NaClF6 [R-3m] / DFT (LDA) (remark: doubtful) / average electron effective mass 1.33 m₀
YbZnSbF [P4/nmm], lattice fixed to that of EuZnSbF / DFT-HSE06 (remark: 4f levels left out) / calculated band-gap energy 0.81 eV